Simulation summary

a free-standing (001) film of 6 cation layers cut from polar orthorhombic (Pca21) ZrO2, polar axis c, 1×2 cell, with 2 × (OH⁻ added on the positive face and H⁺ added on the negative face), doped with 1 Hf for Zr per 53 Å² cell, dopants in the outermost cation layer at the polarization's positive face by r²SCAN on r²SCAN+rVV10 geometries (remark: the same calculation in r2SCAN+rVV10 missed its lab check) -> segregation energy from the film's middle (negative if favorable) 0.018 eV per Hf